DFT-HSE06 run on Na3In3SeS5 (P31m, trigonal), external pressure of 1 GPa finished: relative volume variation = -1.934 %
DFT-r2SCAN run on HgZn3SeTe3 (R3m, rhombohedral), external pressure of 3 GPa finished: relative volume variation = -5.273 %